First-principles data

Cd3Mg2S2Se3 (Cm, no. 8); SCAN+rVV10 (remark: doubtful: it includes the strain energy of another functional's geometry); energy of mixing ΔE_mix (reference states: Mg2Cd3Se5 and Mg2Cd3S5, both in space group Cm): 5.755 meV atom⁻¹